DFT results

ZrMo2Al4 in I4/mmm; RPA on RPBE's orbitals, for r²SCAN's lowest face; surface energy by the RPA 1.98 J/m²
ScMo$_2$Al$_4$ in #139; RPA on RPBE's orbitals, for r²SCAN's lowest face; surface energy by the RPA 1.97 J/m²
HgCd2 in I4/mmm; RPA on RPBE's orbitals, for r²SCAN+rVV10's lowest face; surface energy by the RPA 0.52 J/m²
YZrNi$_8$B$_2$ in #191; RPA on RPBE's orbitals, for r²SCAN's lowest face; surface energy by the RPA 2.28 J/m²
TiN; RPA on RPBE's orbitals, for r²SCAN+rVV10's lowest face; surface energy by the RPA 1.73 J/m²
diaspore (AlO(OH)); RPA on RPBE's orbitals, for r²SCAN's lowest face; surface energy by the RPA 0.73 J/m²
Ti$_3$AlB$_4$ in #187; RPA on RPBE's orbitals, for r²SCAN+rVV10's lowest face; surface energy by the RPA 2.32 J/m²
rock salt SrPo; RPA on RPBE's orbitals, for r²SCAN's lowest face; surface energy by the RPA 0.39 J/m²
half-Heusler ZrCoBi; RPA on RPBE's orbitals, for r²SCAN's lowest face; surface energy by the RPA 1.70 J/m²
ZrTa$_2$N in #129; RPA on RPBE's orbitals, for r²SCAN's lowest face; surface energy by the RPA 2.23 J/m²
Sc$_2$NiAs in #38; RPA on RPBE's orbitals, for r²SCAN+rVV10's lowest face; surface energy by the RPA 1.37 J/m²
TiMoB in #63; RPA on RPBE's orbitals, for r²SCAN+rVV10's lowest face; surface energy by the RPA 2.94 J/m²